DFT results

AgPt (R-3m) (-0.5% (0001) biaxial strain) was studied in EAM (force field), where its energy relative to the unstrained structure equals 0.765 meV/atom and its average in-plane stress (tensile positive) equals -1.583 GPa.

Within rev-vdW-DF2, H6SeSBr2 (R3m) (+0.5% biaxial strain in the (0001) plane) is found to have an energy relative to the unstrained structure of 0.063 meV/atom and an average in-plane stress (tensile positive) of 0.154 GPa.

Within PET-OMat-S (machine-learned potential), CoIr<sub>2</sub>Mo (Ama2) (+1% [100] uniaxial strain) is found to have an energy relative to the unstrained structure of 1.884 meV/atom and a uniaxial stress (tension positive) of 4.346 GPa.

Na<sub>2</sub>H<sub>11</sub>PO<sub>8</sub> (Pmn2<sub>1</sub>) (+3% strain along [100], no Poisson relaxation) was studied in PET-OMat-S+D3(BJ) (machine-learned potential), where its energy relative to the unstrained structure equals 1.506 meV/atom and its uniaxial stress (tension positive) equals 1.579 GPa.

Within rigid-ion Morse (force field), Cu<sub>2</sub>BaO<sub>2</sub> (I4<sub>1</sub>/amd) (+1.5% (110) biaxial strain) (remark: doubtful: it relaxed to a cell whose proportions differ from the given one's by over 8%) is found to have an energy relative to the unstrained structure of 1.855 meV/atom and an average in-plane stress (tensile positive) of 1.218 GPa.

Al<sub>2</sub>Na<sub>2</sub>As<sub>3</sub> (P2<sub>1</sub>/c) (-2.4% (010) biaxial strain) was studied in DFT-r2SCAN, where its energy relative to the unstrained structure equals 7.053 meV/atom and its average in-plane stress (tensile positive) equals -2.116 GPa.

Co<sub>6</sub>IrCu<sub>2</sub>Ru<sub>6</sub> (Cm) (+1.6% strain along [001], no Poisson relaxation) was studied in PET-OMat-S (machine-learned potential) (remark: not the ground state), where its energy relative to the unstrained structure equals 3.593 meV/atom and its uniaxial stress (tension positive) equals 5.625 GPa.

Ba2Bi2O7 (C2/m) (-2.4% biaxial strain in the (010) plane) was studied in DFT-r2SCAN, where its energy relative to the unstrained structure equals 4.480 meV/atom and its average in-plane stress (tensile positive) equals -1.262 GPa.

Within DFT-r2SCAN, Al<sub>2</sub>Cr<sub>3</sub>NbC<sub>2</sub> (P3m1) (-2% (0001) biaxial strain) is found to have an energy relative to the unstrained structure of 11.97 meV/atom and an average in-plane stress (tensile positive) of -8.316 GPa.

Within PET-OMat-S (machine-learned potential), CuCo<sub>5</sub> (P2/m) (+1.5% (010) biaxial strain) is found to have an energy relative to the unstrained structure of 5.223 meV/atom and an average in-plane stress (tensile positive) of 5.008 GPa.

Ba2CuAgSb2 (P-6m2) (-1% uniaxial strain along [11-20]) was studied in DFT-PBEsol, where its energy relative to the unstrained structure equals 0.808 meV/atom and its uniaxial stress (tension positive) equals -0.869 GPa.

CaH<sub>2</sub> (Fm-3m) (-1% (001) biaxial strain) was studied in mBEEF, where its energy relative to the unstrained structure equals 0.752 meV/atom and its average in-plane stress (tensile positive) equals -1.088 GPa.